Simulation summary

When an In atom (with a share of the trapped electrons; neighbours O at 2.14, 2.16, 2.20 and 2.34 Å; nearest metal In at 3.08 Å; 3.84 Å from the defect) at interstitial H (charge -1; as a hydroxyl; nearest metals In at 2.7 Å, In at 2.8 Å, In at 2.8 Å, In at 2.8 Å and In at 2.9 Å) in amorphous oxide of In and Zn in the atomic ratio 5:1 is calculated with HSE06 ΔSCF on r2SCAN geometries (remark: not checked against measurements; a learned potential made the glass; metals trap two of the electrons, and in HSE06 such forms are almost never as stable as charge +1; includes a lasting rearrangement of the glass; without the cell's charged background, about 0.2 eV higher per unit of positive charge), the In 3d core-level shift (CLS) from the mean In binding energy in the pristine film is -0.21 eV. We ran r2SCAN+rVV10 on the reaction Si-O + H2O → Si-OH + H-O of one molecule with one Si-O bond in Hf2Si2O5N2 (amorphous) (at one 1.64 Å bond picked for a low transition state, with the attacked Si bonded to 3 O and 1 N, and the leaving O to 1 Si and 2 Hf at angles of 90° and 138° to the bond, with the molecule beside it, before it reacts) (remark: a learned potential made the glass; other bonds change too) and found that its Si···O separation of the attacked centre and the leaving atom is 1.65 angstrom, its d(Si–O) between the attacked atom and the O from the molecule is 3.45 angstrom, its interatomic distance between the reacting molecule's O and the migrating H is 0.99 angstrom and its d(O_leaving–H_transferred) is 3.06 angstrom. We ran r2SCAN ΔSCF on r2SCAN+rVV10 geometries on a Hf atom (bonded to 4 I, and to O of the surface) of intact adsorbed HfI4 on dried amorphous SiO2, with strained, exposed Si and 1.4 free OH per nm² (coverage 0.69 per nm²) (remark: not checked against measurements; one small patch, and a learned potential made the glass; the surface is metastable, as it has a lower form; at best metastable, as a reacted form is lower; less sure for a transition metal in a compound) and found that its XPS chemical shift of Hf 4f7/2 vs. Hf bonded to 4 I in HfI4(g) is -0.51 eV, its initial-state Hf 4f7/2 chemical shift referenced to Hf bonded to 4 I atoms in the free HfI4 molecule is 0.10 eV and its screening contribution to the Hf 4f7/2 binding energy shift with respect to Hf bound to 4 I atoms in gaseous HfI4 is -0.61 eV. We ran a collision-limit estimate on ωB97M(2)//PBE0-D3(BJ) on the gas-phase reaction HfCl3(OCH2CF3) → HfCl3 + OCH2CF3 (remark: not checked against measurements) and found that its log10 of an upper bound on the high-pressure rate constant in s⁻¹ at 200 °C is -37.8, its log10 of an upper bound on the high-pressure rate constant in s⁻¹ at 300 °C is -27.8 and its log10 of an upper bound on the high-pressure rate constant in s⁻¹ at 400 °C is -20.8. We ran ωB97X-D3(BJ) on the transition state of the gas-phase oxygen transfer Ir(acac)(CO) + N2O → IrO(acac)(CO) + N2 (singlet path; acac: acetylacetonate) and found that its imaginary frequency ν‡ (absolute value) is 373 cm^-1, its r(Ir-N) for the shorter additional inter-reactant bond is 1.94 angstrom, its bond order (Mayer) of the shorter extra iridium–nitrogen bond joining the two reactants is 0.71, its r(Ir-N) for the longer additional inter-reactant bond is 3.00 angstrom, its Mayer BO (Ir-N, longer additional reactant–reactant bond) is 0.12 and its sum of Hirshfeld charges on the atoms of the first reactant is 0.35 e. We ran r2SCAN+rVV10 on HBr adsorbed on monolayer MoS2 (freestanding) (coverage 0.72 per nm², intact) (remark: not checked against measurements) and found that its adsorption energy, defined as E(adsorbate/surface) − E(surface) − E(free adsorbate) is -0.17 eV. We ran rev-vdW-DF2//r2SCAN+rVV10 on the reaction O-H* + Ru(EtCp)2 → O-Ru(EtCp)* + EtCpH (Ru(EtCp)2 = bis(ethylcyclopentadienyl)ruthenium) at a full inhibitor layer of (dimethylamino)trimethylsilane (bound by SiMe3(NMe2) + H* → SiC3H9* + C2H7N; 2.5 per nm²) on disordered RuO2 adlayer on Ru(0001) with surface OH coverage of 3.8 per nm² (model of native RuOx on Ru) (1.57 nm² cell) (remark: not checked against measurements; a lower path may exist; a surface atom is drawn up, over an unknown barrier; an unconfirmed saddle; its electronic state is in doubt; one patch of a glass that a learned potential made) and found that its E_TS − E(separated reactants) is 2.83 eV, its activation energy E_a referenced to the adsorbed state is 3.45 eV and its shift of the transition-state energy by the inhibitor, inhibited less uninhibited surface, each at its best site is 2.37 eV. We ran scalar-relativistic Hartree-Fock on an isolated pair of neutral Al and Pt atoms (lowest electronic state found, classical scattering by the repulsive part of the potential, by centre-of-mass energy) (remark: not checked against measurements) and found that its diffusion cross-section Q⁽¹⁾ at E = 100 eV is 3.92 Å², its diffusion cross-section Q⁽¹⁾ at E = 300 eV is 2.43 Å², its diffusion cross-section Q⁽¹⁾ at E = 1000 eV is 1.26 Å² and its diffusion cross-section Q⁽¹⁾ at E = 3000 eV is 0.637 Å². We ran DFT (r2SCAN) on a Ga atom (bonded to 4 O; 3.82 Å from the defect) at interstitial H (charge +1; as a hydroxyl; nearest metals Zn at 2.6 Å, In at 2.6 Å, In at 2.8 Å, Zn at 2.8 Å and Ga at 3.0 Å) in a-In–Ga–Zn–O with cation ratio In:Ga:Zn = 1:1:2 (remark: such values missed their lab check; a learned potential made the glass; the sign means little, as η is near 1) and found that its ⁷¹Ga NMR quadrupolar coupling parameter C_Q is -15.2 MHz and its electric field gradient asymmetry parameter is 0.90. When a C atom (bonded to 2 H, C and S) of intact adsorbed EtSH on Ru(0001)-(2×2) with 0.25 ML of O in hcp sites (coverage 0.99 per nm²) is calculated with PBEsol ΔSCF on r2SCAN+rVV10 geometries (remark: not checked against measurements), the core-level C 1s binding-energy shift (relative to C bonded to 2 H, C and S in gaseous EtSH, after adding the adsorbate-free surface's work function) is -1.40 eV. When interstitial B at the coincidence interface of Al-terminated θ-CuAl2(001) with TiN(001) (one solute atom per 0.72 nm², matched at 1:4 surface cells, rotated by 0°, TiN strained by 0.3% and 0.3%) is calculated with RPBE (remark: not checked against measurements; an idealized interface, with no sites tried inside the TiN), the ground-state-site segregation energy from an interstitial site in bulk CuAl2 (negative if energetically favourable) is -0.23 eV. When an isolated neutral Al–Ru atom pair (lowest electronic state found) is calculated with scalar-relativistic r2SCAN, the energy of the next electron configuration found above the lowest at 1.5 Å separation is 0.98 eV, the energy of the next electron configuration found above the lowest at 1.6 Å separation is 0.85 eV, the energy of the next electron configuration found above the lowest at 1.8 Å separation is 0.33 eV and the energy of the next electron configuration found above the lowest at 2 Å separation is 0.05 eV.